formula  case  theory  remark  result
aqueous cleavage of the Si-H bond of SiH-H on an edge of a ten-atom cage cut from silicon and capped with H, as on a (100) face (a cluster model of silicon) by OH⁻ with N(CH3)4⁺  3 further explicit waters, etchant at 1 mol/L, its parts already together, associative path  LC-ωPBE-D3(BJ)/SMD//B3LYP-D4  this method missed its lab check; B3LYP-D4 and ωB97M-V disagree, so the saddle may be misplaced  Gibbs energy barrier at 25 °C (largest rise from the reactants or any minimum reached first) 57.4 kJ/mol; log10 of the Eyring rate per bond in s⁻¹ (25 °C, 1 mol/L of preassociated etchant) 2.7
aqueous cleavage of the Si-O bond of Si(OH)3-OAs(OH)2 (a cluster model of arsenic-doped oxide) by water (helped by NH3)  3 further explicit waters, etchant at 1 mol/L, an alternative to the lowest path found, associative path  PBE0-D3(BJ)/SMD//B3LYP-D4  this method missed its lab check  Gibbs energy barrier at 25 °C (largest rise from the reactants or any minimum reached first) 62.3 kJ/mol